Calculated properties

- SiGe<sub>3</sub>N<sub>4</sub>O<sub>2</sub> (space group #1), +1.5% biaxial strain in the (001) plane: GGA-PBEsol calculated bandgap 3.1 eV
- BaH<sub>4</sub>O<sub>2</sub>Br<sub>2</sub> (space group #12): GGA-PBEsol (remark: doubtful) cell length a 10.02 Å, b-axis lattice constant 9.564 Å
- SnHfS<sub>2</sub>Se<sub>2</sub> (space group #8): r2SCAN+D3(BJ) atomic volume 25 Å^3/atom
- NbW<sub>5</sub>Ta<sub>6</sub> (space group #71), -0.5% biaxial strain in the (001) plane: r2SCAN+SOC calculated bandgap 0.0 eV